{"compound": "InGaZnO4 in the amorphous phase", "system": "In atom (bonded to 5 O; to 6 O without the defect; 2.43 Å from the defect) at an O vacancy (charge +2; the missing O was bonded to 2 In and 2 Zn; nearest metals Zn at 2.2 Å, In at 2.4 Å, In at 2.4 Å, Ga at 3.0 Å and Zn at 3.5 Å)", "method": "LAK on r²SCAN geometries", "remark": "such values missed their lab check, which had only other elements; a learned potential made the glass; includes a lasting rearrangement of the glass", "indium-115 quadrupolar coupling C_Q [MHz]": 157}
{"compound": "the gas-phase reaction SiF3CH3 → CH3 + SiF3", "method": "a collision-limit estimate on ωB97M-V//PBE0-D3(BJ) with Lindemann falloff", "remark": "not checked against measurements", "log10 of an upper bound on the rate constant in s⁻¹ at 300 °C, in 100 Pa of N2": -21.2}